Computed values

[r²SCAN+rVV10] Ir(SH)S (space group P21/m): formation energy = -0.35 eV per atom
[r²SCAN] Co7Pt6 (space group R-3m): formation energy = -0.10 eV per atom
[r²SCAN] Ni5Pt6Sb (space group Immm): formation energy = -0.14 eV per atom
[r²SCAN+rVV10] C13H10N2O6S (space group P-1): formation energy = -0.27 eV per atom
[r²SCAN] FeIr (space group I41/amd): formation energy = -0.10 eV per atom
[r²SCAN] Ca3HgF8 (space group Pm-3m): formation energy = -3.58 eV per atom
[r²SCAN] SrCu4Ag8 (space group I4/mmm): formation energy = -0.03 eV per atom
[r²SCAN] BaSm2FeS5 (space group I4/mcm): formation energy = -2.01 eV per atom
[r²SCAN] Pd2AgAl3 (space group P4/mmm): formation energy = -0.61 eV per atom
[r²SCAN] Cu7Ag (space group Fm-3m): formation energy = 0.07 eV per atom
[r²SCAN] HfVIr (space group Imma): formation energy = -0.78 eV per atom
[r²SCAN+U] RbTl2V3F12 (space group R-3m): formation energy = -2.95 eV per atom
[r²SCAN] TaNbInC (space group P-6m2): formation energy = -0.50 eV per atom
[r²SCAN] Lu2In (space group P63/mmc): formation energy = -0.41 eV per atom
[r²SCAN] Mg4RhPt2 (space group R-3m): formation energy = -0.68 eV per atom
[r²SCAN+rVV10] Rb2NpI2Br4 (space group C2/m): formation energy = -1.71 eV per atom
[r²SCAN+U] LaCu3Mn4O12 (space group Im-3): formation energy = -1.85 eV per atom
[r²SCAN] La21V8C12Bi7 (space group Fm-3m): formation energy = -0.73 eV per atom
[r²SCAN] SrPdGa (space group Pbcm): formation energy = -0.67 eV per atom
[r²SCAN] EuYbH2Br2 (space group P4mm): formation energy = -1.50 eV per atom
[r²SCAN] Sr2MgAu4Si3 (space group P-4m2): formation energy = -0.57 eV per atom
[r²SCAN+rVV10] NaBa2AcTe4 (space group P2/m): formation energy = -1.85 eV per atom
[r²SCAN] BaAuInSn2 (space group I4mm): formation energy = -0.58 eV per atom
[r²SCAN] La2Ni4Ga3 (space group Cmce): formation energy = -0.47 eV per atom